Simulation summary

* Hf3Mn2Ag (P4/mmm): DFT (PBEsol) unit-cell edge length a 3.115 Å, cell parameter along the c axis 10.19 Å, crystal density 12.65 g/cc, average nearest-neighbor distance 2.711 Å, closest atom–atom distance 2.635 Å
* Cu2FeSiSe4 (Fmm2): DFT (PBEsol) unit-cell edge length a 7.743 Å, unit-cell edge length b 7.747 Å, cell parameter along the c axis 10.86 Å
* MgZr3C2 (P63/mmc), N substituting for C, 1 in 12: r2SCAN meta-GGA unit-cell edge length a 3.340 Å, cell parameter along the c axis 21.22 Å, average distance from the dopant site to its 6 nearest neighbors 2.311 Å, relative variation of the volume per atom -0.595 %
* ZnS (P3m1), Fe replacing Zn (site 1 of 8), substituted fraction x = 1/24: r2SCAN meta-GGA unit-cell edge length a 3.808 Å, cell parameter along the c axis 24.94 Å, average distance from the dopant site to its 4 nearest neighbors 2.328 Å, relative variation of the volume per atom 0.033 %
* Pd6Cu5Ge, (010) thin film, thickness t ≈ 13 Å (ordered-cell indices): DFT (PBEsol) unit-cell edge length a 4.208 Å, unit-cell edge length b 5.934 Å, average nearest-neighbor distance 2.532 Å, vertical distance between the top and bottom atoms 10.77 Å
* La3AuAl3Si2 (P31m): r2SCAN meta-GGA unit-cell edge length a 7.294 Å, cell parameter along the c axis 4.440 Å
* SiP, Ge replacing Si in a sheet, substituted fraction x = 1/32: r2SCAN meta-GGA unit-cell edge length a 3.523 Å, vertical distance between the top and bottom atoms 4.410 Å, average distance from the dopant site to its 4 nearest neighbors 2.350 Å, relative variation of the area per atom 0.167 %
* Y9In3N2 (P-3m1), Fe replacing In (site 2 of 2), substituted fraction x = 1/6: r2SCAN meta-GGA unit-cell edge length a 6.828 Å, cell parameter along the c axis 8.385 Å, average distance from the dopant site to its 12 nearest neighbors 3.391 Å, relative variation of the volume per atom -0.501 %